Computed values

additional He atom in a-TaN, one simulation cell, top saddle of the lowest-energy percolating diffusion path, with Ta at 1.81 Å, Ta at 2.00 Å and N at 2.08 Å, ZPE neglected by RPBE on rescaled r²SCAN geometries (remark: not checked against measurements; for H in metallic glasses such barriers are mostly above the measured ones; a learned potential made the glass) → E$_P$ per atom, from He gas 3.78 eV, E$_a$,diff 2.68 eV
additional F atom in a-Ru$_{80}$P$_{20}$, mean of the supercells, without zero-point correction by DFT (r2SCAN) (remark: not checked against measurements; leaves out a cell with no converged saddle; for H in metallic glasses such barriers are mostly above the measured ones; a learned potential made the glass) → activation energy for permeation per atom relative to F$_2$ gas 0.98 eV
additional He atom in a-W$_2$N, mean of the supercells, without zero-point correction by DFT (r2SCAN) (remark: not checked against measurements; leaves out a cell with no converged saddle; for H in metallic glasses such barriers are mostly above the measured ones; a learned potential made the glass) → E$_P$ per atom, from He gas 4.18 eV, E$_a$,diff 3.17 eV